Relaxed structures from a DFT study of these cases:
- an O vacancy with added N near the interface of monoclinic HfO2(001) on amorphous SiO2
- an O vacancy near the interface of monoclinic HfO2(001) on amorphous SiO2

They can include metastable forms and reference structures, such as a clean host or a free molecule. Learned potentials proposed many of the starting structures, and made any amorphous part.

A periodic cell (Hf50NO177Si39, charge +1), relaxed in r2SCAN:
267
Lattice="11.4649 0 0 0.1224 11.5557 0 0 0 26.6217" pbc="T T T"
O 10.502 1.869 0.111
O 0.537 4.114 0.058
O 2.91 8.674 0.094
O 7.952 8.861 0.101
O 3.462 11.35 0.097
O 1.206 6.766 0.203
O 6.17 4.186 0.298
O 2.795 2.329 0.512
O 9.644 5.34 0.514
O 0.613 9.343 0.514
O 7.473 0.283 0.62
Hf 5.702 11.429 0.661
O 5.492 7.033 0.759
Hf 3.579 6.809 0.93
Hf 10.017 9.048 0.965
Hf 0.796 2.268 1.221
Hf 7.776 4.528 1.237
Hf 9.143 0.819 1.4
Hf 4.741 3.22 1.372
Hf 0.154 5.621 1.574
Hf 2.431 10.127 1.555
Hf 6.847 8.03 1.675
O 1.218 0.349 1.789
O 8.327 2.724 1.811
O 3.628 4.933 1.75
O 5.865 9.763 1.885
O 10.66 7.393 2.005
O 5.494 1.486 2.361
O 10.156 10.727 2.408
O 0.936 3.811 2.543
O 7.772 6.203 2.465
O 3.315 8.385 2.576
O 8.639 8.709 2.721
O 10.841 1.784 2.751
O 6.315 4.064 2.822
O 1.687 6.309 2.836
O 3.873 10.999 2.796
O 3.561 2.887 3.231
O 10.348 5.152 3.227
O 8.165 0.598 3.285
O 1.267 9.767 3.279
O 5.921 7.625 3.506
Hf 0.243 0.037 3.656
Hf 7.168 2.335 3.674
Hf 2.651 4.659 3.691
Hf 9.528 7.011 3.704
Hf 4.864 9.389 3.752
Hf 4.002 1.092 4.023
Hf 10.896 3.395 4.146
Hf 1.805 7.97 4.133
Hf 8.698 10.344 4.092
Hf 6.347 5.729 4.163
O 1.968 0.806 4.435
O 8.886 3.078 4.505
O 4.348 5.443 4.477
O 6.683 10.087 4.453
O 11.259 7.594 4.585
O 5.891 1.355 5.034
O 1.342 3.676 5.099
O 8.25 5.973 5.114
O 10.581 10.588 5.063
O 3.678 8.289 5.172
O 11.186 1.51 5.359
O 6.625 3.818 5.383
O 2.097 6.125 5.438
O 8.982 8.437 5.375
O 4.402 10.762 5.371
O 3.628 2.085 5.91
O 1.4 9.039 5.937
O 8.315 11.353 5.928
O 10.533 4.443 5.953
O 5.993 6.629 6.064
Hf 1.633 1.774 6.29
Hf 8.517 4.094 6.323
Hf 10.888 8.676 6.347
Hf 6.313 11.028 6.288
Hf 3.967 6.402 6.38
Hf 9.944 0.45 6.713
Hf 5.345 2.793 6.71
Hf 0.807 5.101 6.777
Hf 7.739 7.403 6.767
Hf 3.141 9.701 6.756
O 9.024 2.282 7.135
O 4.369 4.56 7.129
O 6.744 9.183 7.088
O 2.214 11.513 7.121
O 11.388 6.92 7.265
O 6.238 1.105 7.658
O 1.686 3.397 7.702
O 10.93 10.324 7.678
O 8.629 5.71 7.755
O 4.038 8.013 7.778
O 0.138 1.319 7.988
O 7.065 3.676 7.973
O 9.395 8.247 8.037
O 4.816 10.588 7.975
O 2.486 5.97 8.084
O 8.852 0.123 8.521
O 4.302 2.467 8.579
O 11.186 4.745 8.616
O 2.037 9.344 8.554
O 6.723 7.11 8.67
Hf 7.939 1.907 8.88
Hf 5.736 8.891 8.921
Hf 1.146 11.178 8.939
Hf 3.343 4.248 8.98
Hf 10.302 6.569 9.061
Hf 4.709 0.644 9.333
Hf 0.172 2.919 9.358
Hf 7.198 5.273 9.357
Hf 9.441 9.885 9.367
Hf 2.533 7.608 9.454
O 7.445 9.617 9.719
O 2.744 0.264 9.83
O 5.168 4.977 9.769
O 9.64 2.463 9.891
O 0.609 7.084 9.996
O 11.313 10.19 10.249
O 6.585 0.947 10.251
O 1.999 3.269 10.281
O 9.031 5.429 10.383
O 4.5 7.797 10.376
O 7.348 3.388 10.521
O 0.509 1.069 10.636
O 5.207 10.273 10.568
O 2.93 5.631 10.71
O 9.783 7.983 10.712
O 4.331 1.723 11.176
O 11.205 3.929 11.222
O 2.183 8.89 11.184
O 8.992 11.035 11.151
O 6.824 6.196 11.43
Hf 4.862 6.029 11.482
Hf 9.197 3.666 11.59
Hf 7.093 10.506 11.615
Hf 2.367 1.255 11.697
Hf 6.124 2.355 11.746
Hf 0.186 8.309 11.752
Hf 10.651 0.035 11.881
Hf 1.426 4.694 11.922
Hf 3.986 9.372 11.948
Hf 8.516 7.082 12.325
O 7.649 8.81 12.317
O 4.976 4.067 12.453
O 1.549 6.84 12.601
N 3.248 11.151 12.565
O 10.995 9.87 12.742
O 7.038 0.753 12.84
O 9.563 1.658 12.818
O 2.505 3.102 12.795
O 4.063 7.524 13.011
O 7.56 3.125 13.075
O 9.343 4.974 13.088
O 10.562 7.072 13.126
O 0.754 0.652 13.217
O 5.545 10.142 13.25
O 3.776 0.542 13.524
Si 3.769 3.808 13.526
Si 8.148 1.711 13.631
O 0.449 4.76 13.63
O 3.191 5.298 13.748
Si 2.731 6.854 13.694
Si 10.591 5.598 13.942
O 8.164 7.001 14.298
O 1.584 9.713 14.309
Si 4.937 11.117 14.393
Si 0.941 11.239 14.515
O 4.285 3.069 14.816
O 2.258 7.356 15.143
O 10.9 11.059 15.145
O 8.086 1.553 15.237
O 5.76 0.512 15.265
O 10.422 5.444 15.54
O 8.844 9.265 15.511
O 4.101 10.266 15.478
Si 1.443 8.688 15.58
O 1.804 0.264 15.682
Si 8.219 7.751 15.706
O 11.322 8.524 15.784
Si 10.297 9.789 15.977
Si 6.775 1.335 16.212
O 6.723 7.826 16.288
Si 4.593 3.381 16.388
Si 2.927 10.793 16.474
O 6.065 2.743 16.622
O 4.508 4.983 16.574
O 9.05 7.028 16.929
O 2.103 9.437 16.864
Si 10.249 5.952 17.068
O 3.43 2.67 17.237
O 4.53 7.547 17.517
O 10.256 10.229 17.509
O 7.14 0.569 17.57
O 0.162 6.64 17.58
O 3.404 0.046 17.722
Si 6.021 8.193 17.683
Si 4.142 5.992 17.806
O 6.198 9.777 17.862
O 2.586 5.9 18.146
O 9.971 4.781 18.194
Si 3.036 1.525 18.305
O 1.461 1.565 18.626
Si 6.961 10.953 18.672
Si 1.195 6.37 18.794
O 5.041 5.451 19.038
O 6.63 7.536 19.044
Si 10.02 10.509 19.069
O 8.407 10.567 19.316
O 10.651 0.33 19.447
O 3.979 1.757 19.586
Si 10.675 4.382 19.637
O 0.612 5.184 19.718
O 1.374 7.707 19.661
Si 0.323 1.425 19.782
O 10.986 2.817 19.824
O 5.903 11.357 19.817
Si 6.116 6.28 19.919
O 10.726 9.327 19.929
O 7.369 5.354 20.279
O 1.78 10.152 20.43
Si 0.727 8.911 20.5
Si 4.796 0.805 20.611
O 9.783 4.802 20.919
O 1.117 1.026 21.161
O 5.367 6.72 21.299
O 5.835 1.709 21.441
O 3.633 0.052 21.491
Si 8.316 4.979 21.534
Si 2.156 11.278 21.55
O 5.193 4.154 21.972
O 0.568 8.49 22.061
O 7.735 3.578 22.163
Si 6.235 2.971 22.345
Si 5.008 5.682 22.489
O 8.296 6.2 22.628
O 1.705 10.653 23.001
O 3.536 5.83 23.079
Si 0.761 9.362 23.406
O 5.999 5.886 23.754
O 6.05 2.424 23.867
Si 7.404 6.627 23.933
O 10.788 9.828 23.961
O 7.138 8.19 24.227
O 10.139 0.724 24.331
O 11.243 3.011 24.421
O 1.737 4.679 24.381
Si 3.247 5.189 24.547
O 8.292 10.439 24.499
O 3.523 1.451 24.587
O 1.369 8.447 24.595
O 10.739 5.537 24.751
Si 9.82 10.789 24.802
Si 4.815 2.434 24.883
O 4.184 3.911 24.918
Si 0.347 4.383 25.065
Si 11.098 1.638 25.209
O 8.16 6.042 25.252
Si 7.288 9.427 25.279
O 1.131 1.094 25.686
O 3.488 6.244 25.693
O 5.955 10.212 25.709
Si 9.691 6.243 25.754
Si 2.766 1.117 25.981
O 10.151 7.751 26.003
Si 1.409 8.252 26.19
O 5.229 1.847 26.361
O 9.989 10.794 26.424

A periodic cell (Hf50NO177Si39, net moment 1 μB), relaxed in r2SCAN:
267
Lattice="11.4649 0 0 0.1224 11.5557 0 0 0 26.6217" pbc="T T T"
O 10.49 1.848 0.112
O 0.534 4.09 0.057
O 2.88 8.648 0.096
O 7.936 8.846 0.119
O 3.445 11.325 0.092
O 1.166 6.744 0.202
O 6.149 4.165 0.302
O 2.775 2.301 0.511
O 9.649 5.306 0.541
O 0.587 9.323 0.511
O 7.449 0.263 0.627
Hf 5.676 11.41 0.689
O 5.456 7.015 0.77
Hf 3.543 6.787 0.962
Hf 9.996 9.027 0.981
Hf 0.779 2.244 1.228
Hf 7.755 4.502 1.241
Hf 9.121 0.796 1.406
Hf 4.723 3.196 1.383
Hf 0.136 5.595 1.587
Hf 2.408 10.105 1.554
Hf 6.825 7.996 1.685
O 1.196 0.325 1.785
O 8.31 2.7 1.811
O 3.611 4.902 1.755
O 5.856 9.735 1.894
O 10.637 7.367 2.01
O 5.475 1.457 2.364
O 10.133 10.7 2.405
O 0.915 3.784 2.548
O 7.753 6.173 2.469
O 3.295 8.366 2.574
O 8.618 8.679 2.728
O 10.819 1.757 2.751
O 6.297 4.032 2.825
O 1.689 6.286 2.82
O 3.861 10.976 2.78
O 3.538 2.856 3.23
O 10.338 5.129 3.244
O 8.145 0.571 3.289
O 1.246 9.742 3.272
O 5.896 7.591 3.509
Hf 0.219 0.012 3.661
Hf 7.148 2.307 3.69
Hf 2.625 4.627 3.701
Hf 9.501 6.983 3.717
Hf 4.843 9.361 3.754
Hf 3.979 1.063 4.032
Hf 1.782 7.945 4.135
Hf 8.674 10.313 4.1
Hf 10.867 3.365 4.163
Hf 6.325 5.696 4.178
O 1.945 0.775 4.432
O 8.861 3.049 4.512
O 4.327 5.399 4.478
O 6.661 10.046 4.457
O 11.238 7.566 4.573
O 5.87 1.323 5.036
O 1.318 3.644 5.106
O 8.23 5.937 5.125
O 10.556 10.561 5.053
O 3.656 8.255 5.166
O 11.162 1.48 5.35
O 6.606 3.787 5.39
O 2.069 6.088 5.421
O 8.958 8.397 5.376
O 4.38 10.732 5.357
O 3.601 2.062 5.9
O 1.373 9.002 5.923
O 8.289 11.309 5.931
O 10.506 4.392 5.974
O 5.965 6.589 6.064
Hf 1.604 1.745 6.297
Hf 10.86 8.632 6.346
Hf 6.29 10.966 6.302
Hf 8.485 4.062 6.355
Hf 3.936 6.363 6.383
Hf 9.914 0.426 6.718
Hf 5.324 2.749 6.719
Hf 0.782 5.075 6.793
Hf 7.711 7.35 6.794
Hf 3.12 9.661 6.755
O 8.985 2.248 7.141
O 4.364 4.53 7.14
O 6.717 9.123 7.094
O 2.195 11.477 7.103
O 11.335 6.87 7.243
O 6.218 1.054 7.657
O 1.66 3.366 7.716
O 10.899 10.287 7.653
O 8.593 5.656 7.784
O 4.014 7.966 7.77
O 4.794 10.522 7.944
O 0.119 1.291 7.964
O 7.021 3.63 7.998
O 2.461 5.94 8.049
O 9.363 8.199 8.026
O 8.833 0.091 8.516
O 4.258 2.41 8.542
O 2.013 9.297 8.518
O 11.179 4.724 8.645
O 6.679 7.039 8.688
Hf 7.916 1.881 8.912
Hf 5.679 8.809 8.948
Hf 1.108 11.116 8.907
Hf 3.329 4.212 8.973
Hf 10.252 6.531 9.078
Hf 4.711 0.59 9.299
Hf 9.393 9.839 9.348
Hf 0.168 2.896 9.383
Hf 7.122 5.21 9.442
Hf 2.513 7.566 9.462
O 7.404 9.544 9.707
O 2.732 0.138 9.816
O 5.107 4.899 9.839
O 9.647 2.437 9.882
O 0.558 7.136 9.932
O 6.581 0.847 10.24
O 11.274 10.126 10.21
O 2.044 3.151 10.309
O 8.988 5.391 10.42
O 4.426 7.738 10.397
O 7.346 3.302 10.54
O 5.145 10.218 10.528
O 0.475 1.003 10.554
O 2.837 5.596 10.62
O 9.715 7.927 10.713
O 4.32 1.61 11.078
O 8.988 10.97 11.105
O 2.126 8.971 11.163
O 11.27 3.86 11.274
O 6.731 6.124 11.504
Hf 2.334 1.239 11.565
Hf 9.224 3.63 11.604
Hf 4.73 5.916 11.613
Hf 7.081 10.455 11.603
Hf 0.125 8.284 11.718
Hf 6.14 2.193 11.817
Hf 10.749 11.543 11.823
Hf 3.885 9.481 11.948
Hf 1.564 4.61 12.025
O 7.593 8.756 12.345
O 5.031 3.896 12.449
Hf 8.442 7.021 12.364
O 1.498 6.91 12.532
O 10.969 9.85 12.722
O 7.252 0.668 12.804
O 9.69 1.629 12.837
O 2.552 2.93 12.835
N 3.403 11.379 12.809
O 7.653 3.06 13.047
O 4.029 7.734 13.01
O 0.825 0.548 13.084
O 9.385 4.938 13.103
O 5.552 10.429 13.073
O 3.308 5.41 13.239
O 10.51 7.081 13.158
Si 4.022 3.153 13.526
O 4.834 1.694 13.598
Si 8.263 1.669 13.64
Si 2.733 6.892 13.576
O 0.515 4.823 13.665
Si 10.613 5.604 13.947
Si 4.863 11.533 14.106
O 1.627 9.741 14.23
O 8.094 6.942 14.342
Si 0.905 11.229 14.448
O 3.869 3.606 15.025
O 2.29 7.344 15.068
O 10.86 11.03 15.051
O 5.957 0.284 15.223
O 8.155 1.582 15.248
O 4.005 10.711 15.24
O 10.424 5.417 15.546
Si 1.552 8.718 15.519
O 8.904 9.179 15.518
O 1.642 0.357 15.653
Si 8.208 7.704 15.742
O 11.439 8.566 15.809
Si 10.337 9.768 15.952
Si 6.766 1.311 16.121
O 5.968 2.721 16.379
O 6.74 7.843 16.381
Si 2.91 10.98 16.365
Si 4.577 3.547 16.463
O 2.271 9.516 16.741
O 4.769 5.1 16.846
O 9.036 6.966 16.957
Si 10.246 5.906 17.075
O 3.477 2.861 17.418
O 10.29 10.275 17.47
O 3.364 0.202 17.646
O 7.102 0.712 17.592
O 0.141 6.621 17.59
O 4.536 7.665 17.633
Si 6.04 8.282 17.753
O 6.224 9.869 17.857
Si 4.17 6.113 17.956
O 2.588 5.957 18.125
O 9.986 4.737 18.213
Si 3.038 1.632 18.35
O 1.46 1.676 18.669
Si 6.973 11.058 18.652
Si 1.188 6.375 18.789
Si 10.04 10.558 19.028
O 6.631 7.667 19.152
O 4.917 5.673 19.319
O 8.432 10.657 19.271
O 10.691 0.359 19.429
O 3.949 1.748 19.666
Si 10.68 4.39 19.672
O 0.627 5.183 19.725
O 1.345 7.716 19.657
Si 0.338 1.46 19.82
O 5.933 11.4 19.844
O 10.973 2.832 19.936
O 10.719 9.365 19.902
Si 6.122 6.437 20.066
O 7.363 5.453 20.328
O 1.781 10.146 20.441
Si 0.705 8.925 20.491
Si 4.796 0.799 20.655
O 9.778 4.859 20.934
O 1.138 1.018 21.185
O 3.648 0.01 21.528
O 5.804 1.728 21.498
O 5.486 6.849 21.512
Si 8.311 5.009 21.56
Si 2.165 11.261 21.568
O 5.212 4.212 21.992
O 7.734 3.587 22.147
O 0.528 8.497 22.05
Si 6.228 3.005 22.366
Si 5.032 5.716 22.579
O 8.285 6.178 22.71
O 1.696 10.631 23.013
O 3.538 5.849 23.117
Si 0.738 9.348 23.408
O 6.047 2.473 23.896
O 5.991 5.826 23.882
Si 7.385 6.597 24.01
O 10.769 9.817 23.967
O 10.114 0.708 24.338
O 7.112 8.163 24.268
O 11.236 2.988 24.421
O 1.701 4.691 24.362
O 8.269 10.415 24.507
O 3.52 1.431 24.587
Si 3.213 5.183 24.567
O 1.34 8.421 24.591
O 10.7 5.503 24.763
Si 9.797 10.772 24.811
Si 4.799 2.431 24.899
O 4.13 3.891 24.937
Si 0.328 4.364 25.068
Si 11.085 1.615 25.211
O 8.136 6.022 25.336
Si 7.266 9.413 25.304
O 1.118 1.064 25.673
O 3.447 6.223 25.723
O 5.933 10.198 25.726
Si 9.683 6.219 25.789
Si 2.752 1.094 25.977
O 10.134 7.731 26.01
Si 1.38 8.227 26.19
O 5.211 1.831 26.369
O 9.966 10.776 26.431

A periodic cell (Hf50NO177Si39, net moment 1 μB), relaxed in r2SCAN:
267
Lattice="11.4649 0 0 0.1224 11.5557 0 0 0 26.6217" pbc="T T T"
O 10.498 1.829 0.128
O 0.545 4.068 0.068
O 2.885 8.623 0.118
O 7.937 8.821 0.127
O 3.45 11.302 0.104
O 1.157 6.726 0.197
O 6.159 4.138 0.305
O 2.791 2.273 0.536
O 9.652 5.288 0.538
O 0.594 9.302 0.534
O 7.458 0.228 0.649
Hf 5.682 11.389 0.7
O 5.439 6.972 0.824
Hf 3.521 6.751 0.997
Hf 10 9.001 0.995
Hf 0.789 2.212 1.24
Hf 7.767 4.47 1.243
Hf 9.133 0.765 1.422
Hf 4.737 3.17 1.395
Hf 0.137 5.569 1.591
Hf 2.414 10.08 1.572
Hf 6.824 7.972 1.69
O 1.198 0.296 1.804
O 8.316 2.667 1.815
O 3.597 4.848 1.756
O 5.846 9.705 1.896
O 10.641 7.34 2.018
O 5.48 1.426 2.369
O 10.144 10.669 2.43
O 7.759 6.143 2.47
O 0.923 3.754 2.56
O 3.296 8.342 2.587
O 8.62 8.652 2.738
O 10.824 1.729 2.762
O 6.305 4.003 2.821
O 1.704 6.265 2.801
O 3.864 10.953 2.801
O 8.16 0.543 3.309
O 3.569 2.832 3.287
O 10.349 5.099 3.252
O 1.26 9.718 3.311
O 5.926 7.577 3.534
Hf 7.149 2.273 3.69
Hf 2.616 4.589 3.707
Hf 9.5 6.952 3.727
Hf 0.339 11.537 3.683
Hf 4.842 9.328 3.763
Hf 3.974 1.023 4.063
Hf 1.769 7.904 4.146
Hf 8.68 10.281 4.123
Hf 10.87 3.324 4.173
Hf 6.34 5.666 4.167
O 1.943 0.759 4.442
O 4.332 5.399 4.434
O 8.861 3.028 4.51
O 6.662 10.032 4.458
O 11.225 7.537 4.588
O 5.873 1.293 5.041
O 1.316 3.59 5.125
O 8.234 5.907 5.128
O 10.572 10.512 5.087
O 3.647 8.216 5.157
O 11.151 1.438 5.361
O 6.603 3.756 5.377
O 2.055 6.029 5.394
O 8.944 8.368 5.391
O 4.374 10.68 5.377
O 3.607 1.932 6.002
O 10.498 4.357 5.987
O 1.374 8.881 5.986
O 8.298 11.255 5.958
O 5.969 6.529 6.071
Hf 1.591 1.652 6.342
Hf 3.944 6.316 6.331
Hf 6.294 10.928 6.31
Hf 8.479 4.036 6.353
Hf 10.845 8.606 6.377
Hf 5.345 2.72 6.713
Hf 9.933 0.387 6.757
Hf 0.768 5.014 6.787
Hf 7.694 7.337 6.809
Hf 3.108 9.613 6.761
O 2.058 11.326 7.048
O 8.973 2.219 7.136
O 4.31 4.463 7.074
O 6.676 9.09 7.11
O 11.338 6.831 7.271
O 6.219 1.007 7.656
O 1.661 3.309 7.728
O 4.007 7.89 7.736
O 10.888 10.236 7.712
O 8.58 5.642 7.792
O 0.103 1.241 7.982
O 7.018 3.623 7.974
O 2.45 5.868 7.98
O 9.343 8.171 8.038
O 4.763 10.485 7.961
O 8.814 0.085 8.53
O 4.461 2.488 8.636
O 2.081 9.233 8.641
O 11.212 4.705 8.687
O 6.658 7.05 8.711
Hf 7.897 1.877 8.915
Hf 3.328 4.122 8.947
Hf 5.601 8.792 8.98
Hf 1.169 11.024 9.029
Hf 10.252 6.51 9.088
Hf 4.71 0.576 9.278
Hf 2.472 7.364 9.334
O 2.705 0.563 9.428
Hf 0.172 2.817 9.387
Hf 7.099 5.202 9.422
Hf 9.328 9.836 9.355
O 7.318 9.574 9.711
O 5.056 4.989 9.779
O 9.615 2.45 9.879
O 0.537 7.222 9.99
O 6.587 0.86 10.261
O 2.064 3.051 10.308
O 11.184 10.062 10.268
O 8.97 5.387 10.408
O 4.226 7.733 10.371
O 7.305 3.326 10.526
O 2.721 5.521 10.546
O 0.398 0.98 10.557
O 5.044 10.216 10.579
O 9.615 7.924 10.704
O 2.17 10.47 11.134
O 8.939 10.985 11.113
O 4.317 1.433 11.159
O 11.278 3.752 11.311
Hf 2.321 1.012 11.539
O 6.688 6.142 11.49
Hf 9.215 3.65 11.594
Hf 4.685 5.986 11.561
Hf 7.02 10.493 11.614
Hf 11.409 8.448 11.724
Hf 6.103 2.212 11.809
Hf 10.563 0.066 11.861
Hf 1.636 4.41 11.949
Hf 3.75 9.671 12.084
Hf 8.364 7.052 12.34
O 1.882 7.95 12.316
O 7.55 8.788 12.346
O 4.896 3.923 12.37
O 7.233 0.717 12.818
O 9.644 1.699 12.848
O 10.85 9.948 12.813
O 2.538 2.836 12.89
O 7.621 3.132 13.028
O 3.129 5.646 13.021
O 4.259 7.829 13.038
O 0.73 0.656 13.146
O 9.457 5.007 13.053
O 10.486 7.24 13.139
O 5.52 10.479 13.103
N 3.449 11.528 13.106
O 0.638 5.269 13.401
Si 2.807 7.179 13.439
Si 4.02 3.117 13.524
Si 8.216 1.744 13.647
O 4.943 1.773 13.671
Si 10.654 5.75 13.862
Si 4.882 11.55 14.221
O 8.075 6.948 14.319
O 1.618 9.897 14.264
Si 0.89 11.366 14.519
O 3.904 3.792 14.949
O 2.269 7.462 14.943
O 10.868 11.115 15.169
O 5.999 0.302 15.284
O 8.141 1.679 15.257
O 4.075 10.685 15.388
O 10.556 5.458 15.454
Si 1.525 8.8 15.482
O 8.894 9.202 15.476
O 1.696 0.448 15.702
Si 8.204 7.726 15.71
O 11.415 8.595 15.743
Si 10.318 9.79 15.954
Si 6.772 1.385 16.15
O 5.941 2.778 16.361
Si 4.554 3.616 16.417
O 6.758 7.864 16.395
Si 2.907 10.998 16.425
O 2.202 9.551 16.759
O 4.76 5.14 16.884
O 9.058 6.944 16.872
Si 10.29 5.917 16.993
O 3.44 2.851 17.3
O 10.23 10.176 17.505
O 7.114 0.8 17.623
O 0.141 6.671 17.556
O 4.541 7.728 17.621
O 3.324 0.204 17.734
Si 6.051 8.336 17.752
O 6.268 9.921 17.838
Si 4.158 6.183 17.959
O 10.021 4.734 18.115
O 2.575 6.027 18.103
Si 3.027 1.688 18.33
O 1.456 1.775 18.667
Si 6.972 11.122 18.658
Si 1.169 6.416 18.768
Si 10.021 10.576 19.041
O 6.614 7.729 19.169
O 10.71 0.382 19.342
O 4.87 5.761 19.345
O 8.421 10.732 19.306
O 3.963 1.857 19.628
Si 10.665 4.41 19.605
O 0.614 5.199 19.675
O 1.297 7.745 19.656
Si 0.318 1.497 19.787
O 5.892 11.448 19.817
O 10.927 2.853 19.908
O 10.689 9.419 19.972
Si 6.097 6.498 20.081
O 7.323 5.489 20.313
O 1.768 10.166 20.44
Si 0.685 8.952 20.51
Si 4.771 0.869 20.62
O 9.744 4.902 20.847
O 1.09 1.04 21.163
O 3.611 0.088 21.484
O 5.794 1.763 21.48
Si 8.296 5.035 21.52
O 5.484 6.889 21.543
Si 2.137 11.299 21.552
O 5.206 4.239 21.993
O 7.73 3.611 22.117
O 0.547 8.507 22.067
Si 6.224 3.03 22.357
Si 5.034 5.738 22.594
O 8.292 6.19 22.685
O 1.688 10.666 23.006
O 3.545 5.862 23.146
Si 0.753 9.367 23.419
O 6.051 2.478 23.884
O 6.008 5.825 23.886
Si 7.404 6.595 23.997
O 10.779 9.813 23.984
O 7.128 8.159 24.266
O 10.119 0.698 24.358
O 11.243 2.974 24.433
O 1.719 4.665 24.373
O 8.278 10.409 24.527
O 3.529 1.42 24.599
Si 3.225 5.172 24.586
O 1.363 8.446 24.604
O 10.724 5.493 24.77
Si 9.805 10.762 24.831
Si 4.812 2.42 24.901
O 4.144 3.88 24.947
Si 0.344 4.348 25.079
Si 11.094 1.603 25.227
O 8.158 6.01 25.315
Si 7.274 9.4 25.312
O 1.129 1.055 25.694
O 5.939 10.18 25.733
O 3.45 6.203 25.751
Si 9.697 6.206 25.787
Si 2.767 1.075 25.991
O 10.141 7.719 26.016
Si 1.387 8.215 26.2
O 5.227 1.81 26.369
O 9.975 10.758 26.451
